{"compound": "non-crystalline In–Ga–Zn oxide with [In]:[Ga]:[Zn] = 3:1:2", "system": "In atom (bonded to 6 O; 3.89 Å from the defect) at interstitial H (charge -1; as a hydroxyl; nearest metals Zn at 2.5 Å, Ga at 2.6 Å, Zn at 2.6 Å, Zn at 2.6 Å and In at 2.7 Å)", "method": "r²SCAN", "remark": "not checked against measurements; a learned potential made the glass; it may ionize in a larger cell; metals trap two of the electrons, and in HSE06 such forms are almost never as stable as charge +1; includes a lasting rearrangement of the glass; without the cell's charged background, about 0.2 eV higher per unit of positive charge; with the core hole its sign may differ", "In 1s XPS binding energy shift (initial-state approximation) referenced to the mean of all In sites in the defect-free film [eV]": 0.36, "ΔE_B(In 1s, initial state) with respect to the same site in the defect-free cell [eV]": -0.03}
{"compound": "Hf–N bond cleavage in Hf(OH)3-NHHf(OH)3 (a cluster model of an oxidized hafnium nitride surface) by H3PO4 in aqueous solution", "system": "extra explicit H2O: 3, etchant: 1 mol/L, path: alternative to lowest found, mechanism: metal binds incoming group first", "method": "PBE0-D3(BJ)/SMD//B3LYP-D4", "remark": "this method missed its lab check; rough, as a constrained structure stands in for a saddle; the metal has fewer neighbors than in many solids, so may react far more easily than its film; the metal may hold too few waters; ωB97M-V's barriers on metals are below measured ones; forms with a further bridge, which can be much lower, were left out", "Gibbs energy of activation at 25 °C taken as the largest increase from the reactants or any preceding minimum [kJ mol⁻¹]": 65.7}
{"compound": "SiBCN glass (H atomic fraction 8%, model stoichiometry Si28B24N54C8H10)", "system": "reaction B-C + HF → B-F + H-C of one molecule with one B-C bond, at one representative 1.57 Å B–C bond, attacked B coordinated by 2 N and 1 C, leaving C by 2 B and 2 Si at 108°, 113° and 114° to that bond", "method": "r2SCAN on r2SCAN+rVV10 geometries", "remark": "the same calculation in r2SCAN+rVV10 missed its lab check on reaction energies; the glass is a bond-switching model; this glass's gap and easiest reactions may be those of defects; the molecule splits at another bond first", "product-state energy with the free molecule plus empty glass as the zero of energy (negative = more stable) [eV]": -0.89}
{"compound": "gas-phase reaction Si(CH3)3(OCH3) + B(OH)(OSiH3)2 → Si(CH3)3(OB(OSiH3)2) + CH3OH", "system": "second reactant: a molecular model of boron's hydroxyl; surface modeled: silica", "method": "PW6B95-D3(BJ)//ωB97X-D3(BJ)", "remark": "not checked against measurements", "298 K reaction enthalpy [kJ mol⁻¹]": -11.1}
{"compound": "MgCp2 adsorbed on Si0.5Ge0.5(100)-(2×1), with one Cl on each dimer atom", "system": "coverage 0.82 per nm², intact", "method": "ωB97M-V//r2SCAN+rVV10", "remark": "not checked against measurements; one random arrangement of the alloy; at best metastable, as a reacted form is lower in r2SCAN+rVV10", "E_ads (negative for stable adsorption) [eV]": -0.55}
{"compound": "the gas-phase dissociative ionization e⁻ + IrCl4 → IrCl3⁺ + Cl + 2 e⁻", "method": "B2GP-PLYP-D3(BJ)//ωB97X-D3(BJ)", "remark": "not checked against measurements; a ground state's spin is unsure", "thermodynamic energy threshold E_thr at 0 K [eV]": 11.52}
{"compound": "the aqueous cleavage of the Si-N bond of Si(NH2)2F-NHSiH3 (a cluster model of silicon nitride) by NH2OH (by its O)", "system": "3 further explicit waters, etchant at 1 mol/L, associative path", "method": "r2SCAN-D4/SMD//B3LYP-D4", "remark": "this method missed its lab check", "ΔG_RC relative to isolated reactants (T = 25 °C) [kJ mol⁻¹]": 18.5, "Gibbs free energy change at 25 °C from the separated reactants to transition state 1 (Si-O bond-forming step) [kJ mol⁻¹]": 38.2, "free-energy difference at 25 °C (first intermediate, an adduct, minus separated reactants) [kJ mol⁻¹]": 22.1, "ΔG of TS2 vs. separated reactants (H transfer, 25 °C) [kJ mol⁻¹]": 16.9, "free energy of intermediate 2 (an adduct) with respect to the isolated reactants at 25 °C [kJ mol⁻¹]": 19.9, "relative free energy ΔG of the adduct INT3 at 25 °C with the separated reactants as reference [kJ mol⁻¹]": -29.2}
{"compound": "4H-SiC", "space_group": "P63mc", "system": "Rh on Si's site, on the hexagonal site of Si, net spin 0 μB at charge +1 and 1 μB at charge 0", "method": "DD-r2SCAN", "remark": "from an extrapolated curve; such barriers missed their lab check, and real ones can be far lower", "classical e⁻ capture barrier (CCD curve crossing, q_initial = +1) [eV]": 1.61}